First-principles data

* interstitial oxygen near the interface between amorphous HfO2 and the underlying amorphous InGa3Zn2O8, located 0.3 Å inside the amorphous InGa3Zn2O8 layer from interface 1, coordinated by 1 O + 2 Zn at charge +1 and by 2 Hf + 2 Zn at charge -2: HISS (remark: one site in one model; includes a wider rearrangement of the stack; the same calculation in HSE06 missed its lab check) 0/-2 trap level above the valence band edge of amorphous InGa3Zn2O8 2.33 eV